Computed values

r²SCAN+rVV10 run on Ca2Al(OH)6I·2H2O (P1) finished: effective mass of holes at 3° to the a-axis = 4.1 m_e, m_h* (14° from b*) = 14 m_e, hole effective mass at 5 degrees from the direction perpendicular to the ab plane = 37 m_e
r²SCAN+rVV10 run on Ga₂Sn₂Se₅ (Pna2₁) finished: m_h* (∥ c) = 0.23 m_e, hole effective mass along the a axis = 1.3 m_e, m_h* along b = 2.7 m_e
r²SCAN+rVV10 run on tetragonal BiOCl finished: m_h* (ab plane) = 0.79 m_e, m_h* (∥ c) = 6.4 m_e
r²SCAN+rVV10 run on Rb₅O₂F (Cmcm) finished: hole effective mass along the a axis = 3.2 m_e, m_h* along b = 45 m_e, m_h* (∥ c) = 49 m_e
r²SCAN run on AgCuS (Pnma) finished: m_h* along b = 0.29 m_e, m_h* (∥ c) = 1.1 m_e, hole effective mass along the a axis = 4.4 m_e
r²SCAN+rVV10 run on Cs3NaU3S8 (R-3m) finished: m_h* (ab plane) = 7.5 m_e
r²SCAN run on TiPN₃ (P1̄) finished: effective mass of holes at 9° to the b-axis = 0.67 m_e, effective mass of holes at 10° to the a-axis = 1.6 m_e, hole effective mass at 8 degrees from the direction perpendicular to the ab plane = 3.7 m_e
r²SCAN+U run on PbFe₃(PO₄)(SO₄)(OH)₆ (R3m) finished: m_h* (ab plane) = 6.7 m_e, m_h* (∥ c) = 20 m_e
r²SCAN+rVV10 run on CsSc₂Cl₇ (P2₁/m) finished: hole effective mass along the a axis = 4.8 m_e, m_h* (∥ c) = 12 m_e, m_h* along b = 48 m_e
r²SCAN run on NdZnPO (R-3m) finished: m_h* (ab plane) = 0.34 m_e, m_h* (∥ c) = 4.2 m_e
r²SCAN run on Pb₂BiTaO₆ (R3̄) finished: m_h* (ab plane) = 0.51 m_e, m_h* (∥ c) = 0.98 m_e
r²SCAN+U run on Cu₂Fe₃V(PO₄)₆ (P1) finished: effective mass of holes at 7° to the b-axis = 5.8 m_e, hole mass 15° off the bc-plane normal = 17 m_e